DFT results

Li2Tl2GeTe4 (C222); r²SCAN+rVV10; calculated smallest direct gap 0.86 eV